Computed values

Crystal	Case	Method	Remark	Result
a-In2O3	In atom (bonded to 5 O; 3.13 Å from the defect) at an O vacancy (charge 0; the missing O was bonded to 3 In; nearest metals In at 1.9 Å, In at 2.4 Å, In at 3.1 Å, In at 3.7 Å and In at 3.8 Å)	r²SCAN	not checked against measurements; a learned potential made the glass; the structure isn't a minimum in HSE06; it may ionize in a larger cell; includes a lasting rearrangement of the glass; with the core hole its sign may differ	ΔEB(In 1s, initial state) with respect to the pristine-film In average -0.06 eV; initial-state chemical shift of the In 1s XPS binding energy from the same atom's defect-free value -0.10 eV
amorphous multicomponent oxide with In, Ga and Zn cations in a mole ratio of 3:1:1	In atom (bonded to 7 O; 3.96 Å from the defect) at an O vacancy holding two H (charge 0; as two H on metals; the missing O was bonded to 2 In and 2 Zn; nearest metals Zn at 1.9 Å, In at 2.2 Å, Zn at 2.5 Å, In at 2.5 Å and Zn at 3.0 Å)	r²SCAN	not checked against measurements; a learned potential made the glass; with the core hole its sign may differ	ΔEB(In 1s, initial state) with respect to the pristine-film In average 0.25 eV; initial-state chemical shift of the In 1s XPS binding energy from the same atom's defect-free value 0.01 eV
amorphous multicomponent oxide with In, Ga and Zn cations in a mole ratio of 4:1:1	In atom (bonded to 6 O; 3.70 Å from the defect) at an O vacancy holding one H (charge -1; as H on metal; the missing O was bonded to 1 In and 2 Ga; nearest metals Zn at 1.7 Å, In at 1.8 Å, In at 2.3 Å, In at 2.4 Å and Ga at 3.5 Å)	r²SCAN	not checked against measurements; a learned potential made the glass; metals trap two of the electrons, and in HSE06 such forms are almost never as stable as charge +1; without the cell's charged background, about 0.2 eV higher per unit of positive charge; with the core hole its sign may differ	ΔEB(In 1s, initial state) with respect to the pristine-film In average 0.08 eV; initial-state chemical shift of the In 1s XPS binding energy from the same atom's defect-free value -0.06 eV
amorphous In-Ga-Zn oxide (In:Ga:Zn = 1:1:2)	In atom (bonded to 6 O; 2.71 Å from the defect) at interstitial H (charge +1; as a hydroxyl; nearest metals Zn at 2.2 Å, Zn at 2.4 Å, Zn at 2.5 Å, Ga at 2.5 Å and In at 2.7 Å)	r²SCAN	not checked against measurements; a learned potential made the glass; without the cell's charged background, about 0.2 eV higher per unit of positive charge; with the core hole its sign may differ	ΔEB(In 1s, initial state) with respect to the pristine-film In average 0.16 eV; initial-state chemical shift of the In 1s XPS binding energy from the same atom's defect-free value 0.35 eV
amorphous InGaZnO4 of low density (4.75 g/cm³)	In atom (bonded to 6 O; 3.39 Å from the defect) at an O vacancy holding one H (charge -1; as H on metal; the missing O was bonded to 3 In; nearest metals In at 2.0 Å, In at 2.2 Å, In at 2.3 Å, Ga at 3.2 Å and Zn at 3.6 Å)	r²SCAN	not checked against measurements; a learned potential made the glass; it may ionize in a larger cell; metals trap two of the electrons, and in HSE06 such forms are almost never as stable as charge +1; without the cell's charged background, about 0.2 eV higher per unit of positive charge; with the core hole its sign may differ	ΔEB(In 1s, initial state) with respect to the pristine-film In average -0.14 eV; initial-state chemical shift of the In 1s XPS binding energy from the same atom's defect-free value 0.14 eV
amorphous In-Ga-Zn oxide (In:Ga:Zn = 1:3:2)	In atom (bonded to 6 O; 2.78 Å from the defect) at interstitial H (charge -1; as a hydroxyl; nearest metals Zn at 2.4 Å, In at 2.7 Å, In at 2.8 Å, Ga at 2.8 Å and Ga at 3.0 Å)	r²SCAN	not checked against measurements; a learned potential made the glass; it may ionize in a larger cell; metals trap two of the electrons, and in HSE06 such forms are almost never as stable as charge +1; without the cell's charged background, about 0.2 eV higher per unit of positive charge; with the core hole its sign may differ	ΔEB(In 1s, initial state) with respect to the pristine-film In average -0.18 eV; initial-state chemical shift of the In 1s XPS binding energy from the same atom's defect-free value -0.03 eV
amorphous ternary oxide containing indium and zinc in a mole ratio of 1 to 1	In atom (bonded to 5 O; 3.59 Å from the defect) at interstitial H (charge +1; as a hydroxyl; nearest metals In at 2.5 Å, In at 2.6 Å, In at 2.9 Å, In at 3.2 Å and Zn at 3.2 Å)	r²SCAN	not checked against measurements; a learned potential made the glass; includes a lasting rearrangement of the glass; without the cell's charged background, about 0.2 eV higher per unit of positive charge; with the core hole its sign may differ	ΔEB(In 1s, initial state) with respect to the pristine-film In average 0.09 eV; initial-state chemical shift of the In 1s XPS binding energy from the same atom's defect-free value -0.04 eV
amorphous multicomponent oxide with In, Ga and Zn cations in a mole ratio of 2:1:1	In atom (neighbours O at 2.11, 2.15, 2.17, 2.23, 2.36 and 2.47 Å; nearest metal Ga at 3.12 Å), quenched sample no. 3, free of defects	r²SCAN	not checked against measurements; a learned potential made the glass	ΔEB(In 1s, initial state) with respect to the pristine-film In average 0.21 eV
amorphous In-Ga-Zn oxide (In:Ga:Zn = 5:1:3)	In atom (neighbours O at 2.20, 2.23, 2.23, 2.25, 2.30 and 2.44 Å; H at 1.88 Å; nearest metal Zn at 3.08 Å; 1.88 Å from the defect) at interstitial H (charge -1; as H on metal; nearest metals In at 1.9 Å, In at 1.9 Å, In at 2.5 Å, In at 2.8 Å and Zn at 3.3 Å)	r²SCAN	not checked against measurements; a learned potential made the glass; usually not the lowest form at this charge; without the cell's charged background, about 0.2 eV higher per unit of positive charge; with the core hole its sign may differ	ΔEB(In 1s, initial state) with respect to the pristine-film In average 0.03 eV; initial-state chemical shift of the In 1s XPS binding energy from the same atom's defect-free value 0.16 eV
amorphous multicomponent oxide with In, Ga and Zn cations in a mole ratio of 3:1:2	In atom (bonded to 5 O; 3.96 Å from the defect) at an O vacancy (charge +2; the missing O was bonded to 1 In, 1 Ga and 2 Zn; nearest metals Zn at 2.0 Å, Zn at 2.3 Å, In at 2.6 Å, Ga at 2.6 Å and In at 3.3 Å)	r²SCAN	not checked against measurements; a learned potential made the glass; without the cell's charged background, about 0.2 eV higher per unit of positive charge; with the core hole its sign may differ	ΔEB(In 1s, initial state) with respect to the pristine-film In average 0.27 eV; initial-state chemical shift of the In 1s XPS binding energy from the same atom's defect-free value 0.35 eV
amorphous multicomponent oxide with In, Ga and Zn cations in a mole ratio of 5:1:6	In atom (bonded to 6 O; 2.82 Å from the defect) at interstitial H (charge -1; as a hydroxyl; nearest metals Zn at 2.3 Å, Zn at 2.4 Å, Zn at 2.8 Å, Zn at 2.8 Å and In at 2.8 Å)	r²SCAN	not checked against measurements; a learned potential made the glass; it may ionize in a larger cell; metals trap two of the electrons, and in HSE06 such forms are almost never as stable as charge +1; includes a lasting rearrangement of the glass; without the cell's charged background, about 0.2 eV higher per unit of positive charge; with the core hole its sign may differ	ΔEB(In 1s, initial state) with respect to the pristine-film In average -0.60 eV; initial-state chemical shift of the In 1s XPS binding energy from the same atom's defect-free value -0.12 eV
amorphous In-Ga-Zn oxide (In:Ga:Zn = 3:2:1)	In atom (with a share of the trapped electrons; neighbours O at 2.10, 2.13, 2.35 and 2.41 Å; nearest metal In at 2.89 Å; 2.85 Å from the defect) at interstitial H (charge -1; as a hydroxyl; nearest metals Zn at 2.3 Å, In at 2.5 Å, Ga at 2.6 Å, In at 2.8 Å and In at 3.4 Å)	r²SCAN	not checked against measurements; a learned potential made the glass; it may ionize in a larger cell; metals trap two of the electrons, and in HSE06 such forms are almost never as stable as charge +1; without the cell's charged background, about 0.2 eV higher per unit of positive charge; with the core hole its sign may differ	ΔEB(In 1s, initial state) with respect to the pristine-film In average -0.06 eV; initial-state chemical shift of the In 1s XPS binding energy from the same atom's defect-free value 0.34 eV
amorphous multicomponent oxide with In, Ga and Zn cations in a mole ratio of 4:2:3	In atom (bonded to 5 O; 3.75 Å from the defect) at an O vacancy (charge 0; the missing O was bonded to 1 In, 1 Ga and 2 Zn; nearest metals Ga at 1.7 Å, Zn at 1.9 Å, Zn at 2.0 Å, In at 2.9 Å and Ga at 3.2 Å)	r²SCAN	not checked against measurements; a learned potential made the glass; with the core hole its sign may differ	ΔEB(In 1s, initial state) with respect to the pristine-film In average 0.09 eV; initial-state chemical shift of the In 1s XPS binding energy from the same atom's defect-free value -0.03 eV
amorphous In-Ga-Zn oxide (In:Ga:Zn = 1:2:1)	In atom (neighbours O at 2.03, 2.08, 2.12, 2.12 and 2.25 Å; nearest metal Ga at 3.00 Å; 2.3 Å from the defect) at an O vacancy (charge +2; the missing O was bonded to 3 In; nearest metals In at 2.3 Å, In at 2.5 Å, In at 2.7 Å, Ga at 3.3 Å and Ga at 3.9 Å)	r²SCAN	not checked against measurements; a learned potential made the glass; without the cell's charged background, about 0.2 eV higher per unit of positive charge; with the core hole its sign may differ	ΔEB(In 1s, initial state) with respect to the pristine-film In average 0.04 eV; initial-state chemical shift of the In 1s XPS binding energy from the same atom's defect-free value 0.85 eV
amorphous In-Ga oxide (In:Ga = 3:1)	In atom (bonded to 6 O; 2.74 Å from the defect) at an O vacancy holding two H (charge +2; as one H on metal and a hydroxyl; the missing O was bonded to 1 In and 2 Ga; nearest metals In at 1.8 Å, Ga at 1.8 Å, Ga at 2.7 Å, Ga at 2.9 Å and Ga at 3.5 Å)	r²SCAN	not checked against measurements; a learned potential made the glass; without the cell's charged background, about 0.2 eV higher per unit of positive charge; with the core hole its sign may differ	ΔEB(In 1s, initial state) with respect to the pristine-film In average 0.45 eV; initial-state chemical shift of the In 1s XPS binding energy from the same atom's defect-free value 0.37 eV
amorphous In-Ga oxide (In:Ga = 2:1)	In atom (bonded to 6 O; to 7 O without the defect; 2.67 Å from the defect) at interstitial H (charge +1; as a hydroxyl; nearest metals Ga at 2.3 Å, Ga at 2.5 Å, In at 2.7 Å, In at 3.1 Å and In at 3.3 Å)	r²SCAN	not checked against measurements; a learned potential made the glass; includes a lasting rearrangement of the glass; without the cell's charged background, about 0.2 eV higher per unit of positive charge; with the core hole its sign may differ	ΔEB(In 1s, initial state) with respect to the pristine-film In average -0.09 eV; initial-state chemical shift of the In 1s XPS binding energy from the same atom's defect-free value -0.10 eV
amorphous multicomponent oxide with In, Ga and Zn cations in a mole ratio of 2:1:2	In atom (bonded to 5 O; to 6 O without the defect; 2.61 Å from the defect) at an O vacancy (charge +2; the missing O was bonded to 2 In, 1 Ga and 1 Zn; nearest metals Zn at 1.9 Å, Ga at 2.0 Å, In at 2.4 Å, In at 2.6 Å and Ga at 3.3 Å)	r²SCAN	not checked against measurements; a learned potential made the glass; without the cell's charged background, about 0.2 eV higher per unit of positive charge; with the core hole its sign may differ	ΔEB(In 1s, initial state) with respect to the pristine-film In average 0.23 eV; initial-state chemical shift of the In 1s XPS binding energy from the same atom's defect-free value 0.11 eV
amorphous In-Ga-Zn oxide (In:Ga:Zn = 2:1:3)	In atom (bonded to 6 O; 2.73 Å from the defect) at interstitial H (charge -1; as a hydroxyl; nearest metals Zn at 2.4 Å, Zn at 2.5 Å, In at 2.6 Å, In at 2.6 Å and In at 2.7 Å)	r²SCAN	not checked against measurements; a learned potential made the glass; metals trap two of the electrons, and in HSE06 such forms are almost never as stable as charge +1; includes a lasting rearrangement of the glass; without the cell's charged background, about 0.2 eV higher per unit of positive charge; with the core hole its sign may differ	ΔEB(In 1s, initial state) with respect to the pristine-film In average 0.37 eV; initial-state chemical shift of the In 1s XPS binding energy from the same atom's defect-free value 0.11 eV
amorphous multicomponent oxide with In, Ga and Zn cations in a mole ratio of 1:1:4	In atom (with a share of the trapped electrons; neighbours O at 2.10, 2.33 and 2.34 Å; nearest metal Zn at 3.21 Å; 2.38 Å from the defect) at interstitial H (charge -1; as a hydroxyl; nearest metals In at 2.4 Å, Zn at 2.5 Å, In at 2.6 Å, Zn at 2.6 Å and Ga at 3.5 Å)	r²SCAN	not checked against measurements; a learned potential made the glass; it may ionize in a larger cell; metals trap two of the electrons, and in HSE06 such forms are almost never as stable as charge +1; without the cell's charged background, about 0.2 eV higher per unit of positive charge; with the core hole its sign may differ	ΔEB(In 1s, initial state) with respect to the pristine-film In average 0.06 eV; initial-state chemical shift of the In 1s XPS binding energy from the same atom's defect-free value -0.32 eV
amorphous ternary oxide containing indium and gallium in a mole ratio of 1 to 1	In atom (bonded to 4 O; 3.46 Å from the defect) at an O vacancy holding one H (charge +1; as H on metal; the missing O was bonded to 3 In; nearest metals In at 2.0 Å, In at 2.1 Å, In at 2.5 Å, Ga at 3.2 Å and In at 3.5 Å)	r²SCAN	not checked against measurements; a learned potential made the glass; without the cell's charged background, about 0.2 eV higher per unit of positive charge; with the core hole its sign may differ	ΔEB(In 1s, initial state) with respect to the pristine-film In average -0.31 eV; initial-state chemical shift of the In 1s XPS binding energy from the same atom's defect-free value 0.18 eV
amorphous ternary oxide containing indium and gallium in a mole ratio of 1 to 5	In atom (bonded to 6 O; 3.91 Å from the defect) at an O vacancy (charge 0; the missing O was bonded to 3 Ga; nearest metals Ga at 1.5 Å, Ga at 1.6 Å, Ga at 2.2 Å, Ga at 3.5 Å and Ga at 3.9 Å)	r²SCAN	not checked against measurements; a learned potential made the glass; with the core hole its sign may differ	ΔEB(In 1s, initial state) with respect to the pristine-film In average -0.32 eV; initial-state chemical shift of the In 1s XPS binding energy from the same atom's defect-free value -0.01 eV
amorphous In-Zn oxide (In:Zn = 1:2)	In atom (with a share of the trapped electrons; neighbours O at 2.16, 2.16, 2.16 and 2.25 Å; nearest metal Zn at 2.87 Å; 1.77 Å from the defect) at an O vacancy (charge 0; the missing O was bonded to 2 In and 2 Zn; nearest metals Zn at 1.7 Å, In at 1.8 Å, In at 2.1 Å, Zn at 2.9 Å and Zn at 3.5 Å)	r²SCAN	not checked against measurements; a learned potential made the glass; it may ionize in a larger cell; with the core hole its sign may differ	ΔEB(In 1s, initial state) with respect to the pristine-film In average 0.04 eV; initial-state chemical shift of the In 1s XPS binding energy from the same atom's defect-free value 0.34 eV
amorphous In-Ga oxide (In:Ga = 1:2)	In atom (bonded to 5 O; 2.01 Å from the defect) at an O vacancy (charge +2; the missing O was bonded to 4 In; nearest metals In at 2.0 Å, In at 2.2 Å, In at 2.5 Å, Ga at 3.2 Å and In at 3.5 Å)	r²SCAN	not checked against measurements; a learned potential made the glass; includes a lasting rearrangement of the glass; without the cell's charged background, about 0.2 eV higher per unit of positive charge; with the core hole its sign may differ	ΔEB(In 1s, initial state) with respect to the pristine-film In average 0.00 eV; initial-state chemical shift of the In 1s XPS binding energy from the same atom's defect-free value 0.19 eV
amorphous multicomponent oxide with In, Ga and Zn cations in a mole ratio of 10:1:1	In atom (bonded to 6 O; to 5 O without the defect; 3.35 Å from the defect) at an O vacancy holding one H (charge +1; as H on metal; the missing O was bonded to 3 In; nearest metals In at 1.9 Å, In at 2.2 Å, In at 2.8 Å, In at 3.3 Å and In at 3.6 Å)	r²SCAN	not checked against measurements; a learned potential made the glass; without the cell's charged background, about 0.2 eV higher per unit of positive charge; with the core hole its sign may differ	ΔEB(In 1s, initial state) with respect to the pristine-film In average 0.21 eV; initial-state chemical shift of the In 1s XPS binding energy from the same atom's defect-free value 0.03 eV